Crystal; Symmetry; Functional; Result
Li4 Se8 Sm1 Tb3; No. 166; r2SCAN; "in-plane (ab) hole effective mass 1.9 mₑ; effective mass of holes in the c direction 0.35 mₑ"
Ba5Ga4Se10; Fmm2; r2SCAN+rVV10; "effective mass of holes in the c direction 1.2 mₑ; effective mass of holes in the b direction 1.5 mₑ; m_h* along a 21 mₑ"
Ag2 Ge1 Hg1 Se2 Te2; No. 42; HSE06 + spin-orbit coupling; "hole effective mass m_h* 0.35 mₑ; effective mass of holes m_h along the lowest-mass direction 0.16 mₑ; largest principal hole effective mass 1.8 mₑ; hole DOS mass m_dh 0.35 mₑ; valence band effective density of states N_v at 300 K 5.2e+18 per cm³"
Ca3MnO4; Cmmm; r2SCAN+U; "effective mass of holes in the b direction 1.6 mₑ; effective mass of holes in the c direction 2.8 mₑ; m_h* along a 3.3 mₑ"
Cr2 O14 P4 Ra1; No. 2; r2SCAN+U; "m_h* along a 5.2 mₑ; effective mass of holes at an angle of 26° to [011] 27 mₑ; effective mass of holes at an angle of 4° to [011̄] 36 mₑ"
C₁₀H₉NO₄; No. 2; r2SCAN+rVV10; "effective mass of holes at an angle of 21° to [110] 1.5 mₑ; hole mass 6° off the c-axis 2.8 mₑ; effective mass of holes at an angle of 15° to [11̄0] 18 mₑ"
Rb3 Se3 Ti1; No. 12; r2SCAN+rVV10; "m_h at 5° to the (001) plane normal 13 mₑ; m_h* (5° from a) 42 mₑ"
Li4 Se8 U1 Y3; No. 166; r2SCAN; "in-plane (ab) hole effective mass 16 mₑ; effective mass of holes in the c direction 44 mₑ"
C₃H₆CdO₆; No. 15; r2SCAN+rVV10; "effective mass of holes in the b direction 1.1 mₑ; m* of holes at 6° from the normal to (100) 35 mₑ"
PbInTiBr6; P1; r2SCAN+U+rVV10; "effective mass of holes at an angle of 22° to [111̄] 1.5 mₑ; effective mass of holes at an angle of 25° to [11̄1] 2.2 mₑ; effective mass of holes at an angle of 11° to [111] 6.2 mₑ"
C2 Cu1 Rb1; No. 123; r2SCAN; "in-plane (ab) hole effective mass 5.3 mₑ; effective mass of holes in the c direction 0.43 mₑ"
Mn1 O6 Pt3; No. 65; r2SCAN+U; "effective mass of holes in the c direction 0.28 mₑ; effective mass of holes in the b direction 34 mₑ"